Simulation summary

1. Fe2CoPd (No. 123), -0.8% [100] uniaxial strain: EAM (force field) atomic volume 12 Å^3/atom
2. Sn3GeO8 (Pmmm): PBEsol hole effective mass mh* harmonically averaged over directions 1.519 m₀